formula & symmetry & theory & energy of mixing from Ba2MgP2 and Sr2MgP2 in the Cmc21 structure [meV/atom] \\
\hline
Ba$_3$Mg$_2$P$_4$Sr & Cm & vdW-DF3-opt2 & -6.868 \\